DFT results

Formula; System; Functional; Remark; Result
pristine MgO (100) facet; "Cl atom (bonded to Si, and to Mg of the surface; Cl-Si 2.13 Å, Cl-surface Mg 2.74 Å) of intact adsorbed Si2Cl6, coverage 0.71 per nm²"; HSE06 ΔSCF on r2SCAN+rVV10 geometries; "not checked against measurements; a bond of the surface opens"; Cl 2p3/2 binding energy shift relative to Cl bonded to Si in gas-phase Si2Cl6 -2.46 eV
SiO2 (amorphous, Si-CH3 coverage 4.1 nm⁻²); "Cl atom (bonded to Zr; Cl-Zr 2.41 Å; one of 2 alike) of intact adsorbed ZrCl4, coverage 0.69 per nm²"; r2SCAN ΔSCF on r2SCAN+rVV10 geometries; "not checked against measurements; one small patch, and a learned potential made the glass; at best metastable, as a reacted form is lower"; "Cl 2p3/2 binding energy shift relative to Cl bonded to Zr in gas-phase ZrCl4 -2.81 eV; initial-state Cl 2p3/2 chemical shift referenced to Zr-bonded Cl in the free ZrCl4 molecule -2.02 eV; screening contribution to the Cl 2p3/2 binding energy shift with respect to Cl bound to Zr in gaseous ZrCl4 -0.79 eV"
clean Mo(110); Cl atom (bonded to Al) of intact adsorbed AlCl3, coverage 0.89 per nm²; PBEsol ΔSCF on r2SCAN+rVV10 geometries; "not checked against measurements; at best metastable, as a reacted form is lower; a charge-transfer final state, so the main line may lie higher"; ΔE_B(Cl 2p3/2) relative to Al-bonded Cl in AlCl3 gas with the surface's pre-adsorption work function added -3.05 eV
Ir(111) with a quarter monolayer of O adsorbed at fcc hollows in a (2×2) pattern; "Cl atom (in Cl3Si; bonded to Si, and to Ir of the surface) of reacted Si2Cl6 (split into Cl2Si (on Ir and O), Cl3OSi (with O from the slab, on Ir) and Cl (on Ir)), coverage 0.98 per nm²"; r2SCAN ΔSCF on r2SCAN+rVV10 geometries; "not checked against measurements; other products may be lower"; "ΔE_B(Cl 2p3/2) relative to Si-bonded Cl in Si2Cl6 gas with the surface's pre-adsorption work function added -1.16 eV; ΔBE_initial(Cl 2p3/2) vs. Cl bonded to Si in Si2Cl6(g), with Φ of the adsorbate-free surface added 1.04 eV; core-hole screening part of the Cl 2p3/2 CLS relative to Cl bonded to Si in an isolated Si2Cl6 molecule, with the pre-adsorption surface work function added to the binding energy -2.20 eV"